Computed values

rhodium aluminide (RhAl) [Pm3̄m], neutral Rh vacancy defect, rich limits set by the pure elements or spontaneous vacancies, ignoring other compounds | optB86b-vdW on r²SCAN geometries (remark: not checked against measurements) | formation energy in the Rh-rich limit 1.73 eV | formation energy in the Al-rich limit 0.00 eV
oxygen vacancy near the interface between Al₂O₃ and In-terminated InAs(001), 1.8 Å into the amorphous Al2O3 from interface 2, the lower cation-terminated (001) face of InAs against Al2O3, at a site bonded to 3 Al, Fermi level at the VBM of InAs, against O2 molecules | HSE06 (remark: one site in one model; the defect moves or rebonds away from this site; not converged with the cell's size; a lower structure may be missing; not checked against measurements) | E^f (q = +2) 0.73 eV